r2SCAN predicts that the (001) face of La4Au3Ge [No. 25] has a r2SCAN E_ads(NH3, molecular) of -0.74 eV.
r2SCAN gives the (010) face of LaSi [No. 63] a r2SCAN E_ads(NH3, molecular) of -0.66 eV.